compound & system & theory & remark & surface-normal component of the infrared intensity per cell [km/mol] \\
\hline
α-cristobalite SiO2(101) with 4.9 single silanols per nm² & band of the umbrella of CH3 bonded to O (2 modes per cell) at the reacting site after the step O-Hf(OMe)3* + H2S → O-Hf(OMe)2(SH)* + MeOH (earlier: Hf(OMe)4 monomer binds at O-H and loses OMe as MeOH), 1.6 nm² cell & r2SCAN+rVV10 & not checked against measurements; the product may have lower forms & 0.1 \\